Calculated properties

Within PBEsol, an orthorhombic C1 N2 V1 W2(010) slab (space group Amm2, orthorhombic) (film 4.3 angstroms in thickness) is found to have an average nearest-neighbor distance ⟨d<sub>NN</sub>⟩ of 2.039 Å, a slab thickness between the outermost nuclei of 2.698 Å and a closest atom–atom distance of 1.973 Å.
Within PBE, the (110) surface of VCo2Si (space group Fm-3m) (4.0 Å film) is found to have an average nearest-neighbor distance ⟨d<sub>NN</sub>⟩ of 2.317 Å, a slab thickness between the outermost nuclei of 2.019 Å and a closest atom–atom distance of 2.289 Å.
Within PBEsol, an orthorhombic vanadium tungsten nitride VWN<sub>2</sub>(100) slab (space group Imm2, orthorhombic) (film 5.6 angstroms in thickness) is found to have an average nearest-neighbor distance ⟨d<sub>NN</sub>⟩ of 2.012 Å, a slab thickness between the outermost nuclei of 4.018 Å and a closest atom–atom distance of 1.964 Å.
a tetragonal hafnium tantalum oxide HfTaO<sub>4</sub>(101) slab (space group P4/mmm, tetragonal) (film 11.5 angstroms in thickness) was studied in PBEsol, where its average nearest-neighbor distance ⟨d<sub>NN</sub>⟩ equals 2.087 Å, its slab thickness between the outermost nuclei equals 10.29 Å and its closest atom–atom distance equals 2.014 Å.
Within PBE+D3(BJ), a sheet of trigonal platinum sulfide PtS<sub>2</sub> (space group P-3m1, trigonal) (number of layers: 1) is found to have an average nearest-neighbor distance ⟨d<sub>NN</sub>⟩ of 2.393 Å, an out-of-plane distance between the outermost atoms of 2.492 Å and a cell parameter a of 3.539 Å.
Within PBEsol, the (11-20) surface of w-BN (space group P63mc) (7.6 Å film) is found to have an average nearest-neighbor distance ⟨d<sub>NN</sub>⟩ of 1.494 Å, a slab thickness between the outermost nuclei of 6.273 Å and a closest atom–atom distance of 1.414 Å.
Within r²SCAN, an orthorhombic hafnium tin sulfide HfSnS<sub>4</sub>(110) slab (space group Imma, orthorhombic) (film 10.4 angstroms in thickness) is found to have an average nearest-neighbor distance ⟨d<sub>NN</sub>⟩ of 2.447 Å, a slab thickness between the outermost nuclei of 8.588 Å and a closest atom–atom distance of 2.389 Å.
a hexagonal hafnium tantalum nitride HfTaN<sub>2</sub>(11-20) slab (space group P-6m2, hexagonal) (film 9.1 angstroms in thickness) was studied in PBE, where its average nearest-neighbor distance ⟨d<sub>NN</sub>⟩ equals 2.141 Å, its slab thickness between the outermost nuclei equals 7.629 Å and its closest atom–atom distance equals 2.019 Å.
Within PBEsol, the (10-10) surface of TiSe (space group P63/mmc) (8.7 Å film) is found to have an average nearest-neighbor distance ⟨d<sub>NN</sub>⟩ of 2.483 Å, a slab thickness between the outermost nuclei of 7.786 Å and a closest atom–atom distance of 2.415 Å.
Within PBE, the (010) surface of Pd4Au3Ag2In3 (space group Imm2) (6.3 Å film) is found to have an average nearest-neighbor distance ⟨d<sub>NN</sub>⟩ of 2.828 Å, a slab thickness between the outermost nuclei of 4.168 Å and a closest atom–atom distance of 2.775 Å.
Within PBE, a (110) film of RuAl (about 8 Å thick, with Ti for the outermost Al) is found to have an average nearest-neighbor distance ⟨d<sub>NN</sub>⟩ of 2.595 Å, an out-of-plane distance between the outermost atoms of 6.385 Å and a substituent–host nearest-neighbor distance in the film of 2.589 Å.
Within PBE, a monoclinic CoGe(100) slab (space group C2/m, monoclinic) (film 5.8 angstroms in thickness) is found to have an average nearest-neighbor distance ⟨d<sub>NN</sub>⟩ of 2.368 Å, a slab thickness between the outermost nuclei of 4.398 Å and a closest atom–atom distance of 2.309 Å.
Within PBEsol, a beta-BaZn<sub>2</sub>P<sub>2</sub>(101) slab (film 11.4 angstroms in thickness) is found to have an average nearest-neighbor distance ⟨d<sub>NN</sub>⟩ of 2.570 Å, a slab thickness between the outermost nuclei of 10.27 Å and a closest atom–atom distance of 2.308 Å.
Within PBEsol, a (11-20) film of InN (about 7 Å thick, with Sc for the outermost In) is found to have an average nearest-neighbor distance ⟨d<sub>NN</sub>⟩ of 2.049 Å, an out-of-plane distance between the outermost atoms of 5.035 Å and a substituent–host nearest-neighbor distance in the film of 2.001 Å.
Within PBEsol, an orthorhombic LaScO<sub>3</sub>(100) slab (film 5.8 angstroms in thickness) is found to have an average nearest-neighbor distance ⟨d<sub>NN</sub>⟩ of 2.072 Å, a slab thickness between the outermost nuclei of 4.682 Å and a closest atom–atom distance of 1.979 Å.
A (001) film of PdAu (about 12 Å thick ({111} on the underlying cubic axes), with Pt for the outermost Pd) was studied in PBEsol, where its average nearest-neighbor distance ⟨d<sub>NN</sub>⟩ equals 2.783 Å, its out-of-plane distance between the outermost atoms equals 9.350 Å and its substituent–host nearest-neighbor distance in the film equals 2.767 Å.
A sheet of SnPb3O4 (space group I4mm) (1 layer) was studied in rVV10, where its average nearest-neighbor distance ⟨d<sub>NN</sub>⟩ equals 2.293 Å, its out-of-plane distance between the outermost atoms equals 2.498 Å and its cell parameter a equals 5.635 Å.
a zircon-type LuPO<sub>4</sub>(110) slab (space group I4<sub>1</sub>/amd, tetragonal) (film 7.2 angstroms in thickness) was studied in r²SCAN, where its average nearest-neighbor distance ⟨d<sub>NN</sub>⟩ equals 1.657 Å, its slab thickness between the outermost nuclei equals 6.606 Å and its closest atom–atom distance equals 1.527 Å.
Within PBEsol, the (010) surface of Mg3Cu5 (space group Amm2) (12.0 Å film) is found to have an average nearest-neighbor distance ⟨d<sub>NN</sub>⟩ of 2.534 Å, a slab thickness between the outermost nuclei of 10.98 Å and a closest atom–atom distance of 2.438 Å.
Within rev-vdW-DF2, a sheet of rhombohedral tin bismuth indium telluride SnBiInTe<sub>4</sub> (space group R3m, rhombohedral) (2L) is found to have an average nearest-neighbor distance ⟨d<sub>NN</sub>⟩ of 3.055 Å, an out-of-plane distance between the outermost atoms of 24.74 Å and an average interlayer distance d of 13.79 Å.
a tetragonal WSi<sub>2</sub>(001) slab (space group I4/mmm, tetragonal) (film 7.9 angstroms in thickness) was studied in PBE, where its average nearest-neighbor distance ⟨d<sub>NN</sub>⟩ equals 2.568 Å, its slab thickness between the outermost nuclei equals 6.412 Å and its closest atom–atom distance equals 2.567 Å.
Within PBEsol, a rock-salt HfC(001) slab (space group Fm-3m, cubic) (film 4.6 angstroms in thickness) is found to have an average nearest-neighbor distance ⟨d<sub>NN</sub>⟩ of 2.204 Å, a slab thickness between the outermost nuclei of 2.230 Å and a closest atom–atom distance of 2.204 Å.
a monoclinic Ge1 O8 Sn2 Zn2(100) slab (space group C2/m, monoclinic) (film 10.4 angstroms in thickness) was studied in PBEsol, where its average nearest-neighbor distance ⟨d<sub>NN</sub>⟩ equals 1.937 Å, its slab thickness between the outermost nuclei equals 8.711 Å and its closest atom–atom distance equals 1.870 Å.
Within PBEsol, the (0001) surface of beta-Ge3N4 (space group P63/m) (4.6 Å film) is found to have an average nearest-neighbor distance ⟨d<sub>NN</sub>⟩ of 1.788 Å, a slab thickness between the outermost nuclei of 3.851 Å and a closest atom–atom distance of 1.730 Å.
Within PBEsol, a monoclinic Al2 As3 In2 P1(010) slab (space group Cm, monoclinic) (film 4.1 angstroms in thickness) is found to have an average nearest-neighbor distance ⟨d<sub>NN</sub>⟩ of 2.414 Å, a slab thickness between the outermost nuclei of 2.788 Å and a closest atom–atom distance of 2.298 Å.
an orthorhombic platinum palladium silicide PtPdSi<sub>2</sub>(010) slab (space group Pmc2<sub>1</sub>, orthorhombic) (film 6.1 angstroms in thickness) was studied in PBE, where its average nearest-neighbor distance ⟨d<sub>NN</sub>⟩ equals 2.391 Å, its slab thickness between the outermost nuclei equals 4.771 Å and its closest atom–atom distance equals 2.359 Å.
a tetragonal copper oxide CuO(101) slab (space group P4<sub>2</sub>/mmc, tetragonal) (film 7.7 angstroms in thickness) was studied in PBE, where its average nearest-neighbor distance ⟨d<sub>NN</sub>⟩ equals 1.877 Å, its slab thickness between the outermost nuclei equals 6.165 Å and its closest atom–atom distance equals 1.838 Å.
A sheet of monoclinic cadmium nickel bromide CdNi<sub>2</sub>Br<sub>6</sub> (space group C2/m, monoclinic) (2L) was studied in rev-vdW-DF2, where its average nearest-neighbor distance ⟨d<sub>NN</sub>⟩ equals 2.567 Å, its out-of-plane distance between the outermost atoms equals 9.341 Å and its average interlayer distance d equals 6.197 Å.
The (110) surface of MgZnO2 (space group P4/mmm) (10.5 Å film) was studied in LDA, where its average nearest-neighbor distance ⟨d<sub>NN</sub>⟩ equals 2.088 Å, its slab thickness between the outermost nuclei equals 8.503 Å and its closest atom–atom distance equals 2.073 Å.
Within r²SCAN, a monoclinic scandium aluminum indium nitride Sc<sub>4</sub>AlInN<sub>6</sub>(010) slab (space group C2/m, monoclinic) (film 4.7 angstroms in thickness) is found to have an average nearest-neighbor distance ⟨d<sub>NN</sub>⟩ of 2.130 Å, a slab thickness between the outermost nuclei of 2.965 Å and a closest atom–atom distance of 2.088 Å.
Within rev-vdW-DF2, a sheet of rhombohedral Ge1 Sb2 Se2 Te2 (space group R3m, rhombohedral) (2L) is found to have an average nearest-neighbor distance ⟨d<sub>NN</sub>⟩ of 2.878 Å, an out-of-plane distance between the outermost atoms of 24.25 Å and an average interlayer distance d of 13.49 Å.
Within PBEsol, an orthorhombic intermetallic Fe<sub>2</sub>PtPd(110) slab (space group Pmmm, orthorhombic) (film 6.5 angstroms in thickness) is found to have an average nearest-neighbor distance ⟨d<sub>NN</sub>⟩ of 2.595 Å, a slab thickness between the outermost nuclei of 4.356 Å and a closest atom–atom distance of 2.581 Å.